At the DFT (PBEsol) level, a freestanding sheet of CrOBr (chromium oxide bromide) (remark: without LO-TO splitting) shows a maximum zone-center phonon frequency (no LO-TO splitting) of 597 cm⁻¹.
According to MACE-MPA-0 (machine-learned potential), Bi$_2$LaO$_6$Ru in R3, rhombohedral (remark: without LO-TO splitting) has a maximum zone-center phonon frequency (no LO-TO splitting) of 534 cm⁻¹.
At the DFT (PBE) level, As$_2$GaIn$_2$P in I$\bar{4}$m2, tetragonal (remark: without LO-TO splitting) shows a maximum zone-center phonon frequency (no LO-TO splitting) of 296 cm⁻¹.
At the DFT (PBEsol) level, NiAs-type ScTe in P63/mmc (+3% biaxial strain in the (0001) plane, other dimensions held) (remark: without LO-TO splitting) shows a maximum zone-center phonon frequency (no LO-TO splitting) of 202 cm⁻¹.
According to rev-vdW-DF2, SnGeO4 in Cmmm (+1.6% uniaxial strain along [100]) (remark: without LO-TO splitting) has a maximum zone-center phonon frequency (no LO-TO splitting) of 726 cm⁻¹.
At the Stillinger-Weber (force field) level, Hg2SeTe in P3m1 (remark: without LO-TO splitting) shows a maximum zone-center phonon frequency (no LO-TO splitting) of 206 cm⁻¹.
According to DFT (PBEsol), SrSnO$_3$ (strontium tin oxide) in Imma, orthorhombic (remark: without LO-TO splitting) has a maximum zone-center phonon frequency (no LO-TO splitting) of 729 cm⁻¹.
According to DFT (PBE), RuSi2 in Fm-3m (remark: without LO-TO splitting) has a maximum zone-center phonon frequency (no LO-TO splitting) of 252 cm⁻¹.
According to DFT (PBE), zinc-blende scandium monophosphide (remark: without LO-TO splitting) has a maximum zone-center phonon frequency (no LO-TO splitting) of 312 cm⁻¹.
According to PET-OMat-S (machine-learned potential), Ge$_4$NiPd$_2$Pt in Pm, monoclinic (remark: without LO-TO splitting) has a maximum zone-center phonon frequency (no LO-TO splitting) of 243 cm⁻¹.
At the DFT (PBE) level, layered lithium niobite (+0.5% biaxial strain in the (0001) plane) (remark: without LO-TO splitting) shows a maximum zone-center phonon frequency (no LO-TO splitting) of 680 cm⁻¹.
According to r2SCAN meta-GGA, AlBP$_2$ in P3m1, trigonal (on the lattice of GaBP2) (remark: without LO-TO splitting) has a maximum zone-center phonon frequency (no LO-TO splitting) of 716 cm⁻¹.
According to DFT (PBE), SrCaHf2O6 in P4/mmm (remark: without LO-TO splitting) has a maximum zone-center phonon frequency (no LO-TO splitting) of 828 cm⁻¹.
According to GFN1-xTB (tight binding), Si$_9$Sn in I$\bar{4}$, tetragonal (remark: without LO-TO splitting) has a maximum zone-center phonon frequency (no LO-TO splitting) of 459 cm⁻¹.
At the PBE+D3(BJ) level, trigonal elemental selenium (remark: doubtful: it relaxed to a cell whose proportions differ from the given one's by over 8%; without LO-TO splitting) shows a maximum zone-center phonon frequency (no LO-TO splitting) of 203 cm⁻¹. Experiment gives Se (P3121) a highest zone-centre phonon of 237 cm⁻¹ (trigonal, A1 Raman).
According to PET-OMat-S (machine-learned potential), Pd$_4$S$_5$Se$_3$ in R3, rhombohedral (remark: without LO-TO splitting) has a maximum zone-center phonon frequency (no LO-TO splitting) of 427 cm⁻¹.